Simulation summary

Formula	Space group	System	Theory	Remark	Result	observed
KPN2	Fd-3m	-	PBEsol	-	G_VRH 105.1 GPa; Young's modulus (Voigt–Reuss–Hill average) 262.8 GPa; C11 253.7 GPa; C12 136.6 GPa; C44 155.4 GPa	-
MoN2Ti	Pnnm	-	PBEsol	-	average DOS within approximately ±0.2 eV of the Fermi level 0.393 states/eV per atom; G_VRH 214.6 GPa; Young's modulus (Voigt–Reuss–Hill average) 530.8 GPa; Poisson's ratio from the Hill-averaged bulk and shear moduli 0.237; speed of sound (longitudinal, polycrystalline) 9.149 km/s; aggregate shear-wave velocity V_S 5.374 km/s	-
SiGe9	I-4m2	-0.8% uniaxial strain along [110]	Tersoff (force field)	without LO-TO splitting	highest Γ-point phonon frequency 433 cm^-1	-
BaCd2C3N6	C2/m	-	BEEF-vdW	-	calculated band gap 2.4 eV	-
zinc sulphide	P6222	-	rev-vdW-DF2	-	crystallographic density D_x 4.541 g/cm³; cell parameter a 3.775 Å; length of lattice vector c 8.664 Å; average Zn-site bond length (2 nearest neighbors) 2.376 Å	ZnS (hexagonal, P63mc): density = 4.09 g/cm³
Ge5Si3	Pm	+1.2% biaxial strain in the (001) plane	MACE-MPA-0 (machine-learned potential)	-	lowest zone-center optical phonon frequency (negative if imaginary) 78.56 cm^-1	-
PtS6SeTe	Cm	-	r2SCAN	-	calculated band gap 0.5 eV	-
L10 manganese aluminum	-	-	PBEsol	-	average DOS within approximately ±0.2 eV of the Fermi level 0.540 states/eV per atom; average Fermi velocity 4.674 10⁵ m/s; spin polarization near the Fermi level -39.11 %; maximum atom-resolved spin moment 2.295 μB	MnAl (τ, P4/mmm): ordered moment = 1.94 μB (for Mn)
Hg4Mg2SSe5	Cm	ε_biax = +1.5% in the (100) plane, all other strains zero	BEEF-vdW	-	ΔE vs. the undeformed cell 3.583 meV per atom; ⟨σ_∥⟩ (tension positive) 1.278 GPa	-
Mo7Ti	Cmmm	-	r2SCAN	-	average DOS within approximately ±0.2 eV of the Fermi level 0.470 states/eV per atom	-
CaBiO2I	I4mm	-	HSE06	-	formation energy -1.9 eV/atom	-
HgZn4STe4	R3m	+1% uniaxial strain along [1-100], other dimensions held	HSE06	-	calculated band gap 0.7 eV	-
Mg2Cd3S4Se	R3m	-	MACE-MPA-0 (machine-learned potential)	-	average volume per atom 26 Å^3/atom	-
ILaN2Th	P21/m	-	optB88-vdW	doubtful	hole effective mass (harmonic mean over directions) 1.660 m₀	-
GdGa3O6	R3	-	r2SCAN	without LO-TO splitting	highest Γ-point phonon frequency 695 cm^-1	-
rhombohedral BaTiO3	R3m	+2.25% uniaxial strain along [11-20]	HSE06	-	calculated lowest direct bandgap 4.364 eV	unstrained BaTiO3 (tetragonal, P4mm): smallest direct gap = 3.05 eV (single crystal, 298 K, from k^2 extrapolation, optical absorption edge)